Simulation summary

* low-density non-crystalline InGaZnO₄ (mass density 5.24 g/cm³), Ga atom (bonded to 4 O; to 5 O without the defect; 2.88 Å from the defect) at interstitial H (charge +1; as a hydroxyl; nearest metals Zn at 2.5 Å, Zn at 2.5 Å, In at 2.8 Å, In at 2.8 Å and Ga at 2.9 Å): HSE06 on r2SCAN geometries (remark: such values missed their lab check; a learned potential made the glass; includes a lasting rearrangement of the glass) C_Q(⁷¹Ga) -23.4 MHz
* amorphous SiO2 with 4.1 OH per nm², trimethylaluminium adsorbed on a full inhibitor layer of (dimethylamino)trimethylsilane (bound by SiMe3(NMe2) + H* → SiC3H9* + C2H7N; 2.8 per nm²), 1.45 nm² cell, gas at 10 Pa: transition-state theory on r2SCAN+rVV10 (remark: not checked against measurements; one patch of a glass that a learned potential made; the slab has a lower form; with estimated vibrations) log10 θeq of the intact molecule at 250 °C, neglecting reactions -7.1